A surface F atom (bonded to Hf; 0.5 Å below the adsorbate-free surface's top heavy atom) beside intact adsorbed trisilylamine on fluorinated (-111) surface of monoclinic HfO2 with 18.3 F atoms per nm² (0.76 nm⁻² coverage) was studied in r2SCAN+rVV10 (remark: the surface is metastable, as it has a lower form; a bond of the surface opens), where its length of the F–Hf bond equals 1.92 angstrom.